First-principles data

According to DD-PBE0 on HSE06 geometries, Mg_{Ga}–V_{P} in cubic GaP (charge -1, spin 1/2, about Cs symmetry, nucleus: P with 4 Ga at 2.35 to 2.38 Å, 2.38 Å from the atom with the most spin, mean of 2 alike) (remark: the isotropic part lacks core polarization) has an A_iso(³¹P) of 130 MHz and a dipolar ³¹P hyperfine coupling T (A∥ = A_iso + 2T) of 18.9 MHz.